DFT results

LaRhC2 in P41, neutral lanthanum monovacancy, supercell of 32 atoms
functional: HSE06
calculated gap between the highest occupied and lowest unoccupied levels: 0.000 eV

Sn2GeSi2 in C2/m, (001) surface, 11.5 Å film, hydrogen-capped
functional: HSEsol
remark: doubtful: this k-mesh is coarse for a metal
EA: 3.75 eV

SrRh2P2 in I4/mmm, neutral native phosphorus interstitial, supercell of 25 atoms
functional: GGA-PBEsol
average DOS within approximately ±0.4 eV of the Fermi level: 0.632 states/eV per atom

Y2AuAg3 in P4mm, (110)-oriented surface, 7.8-Å-thick slab
functional: HSE06
average DOS within approximately ±0.2 eV of the Fermi level: 0.563 states/eV per atom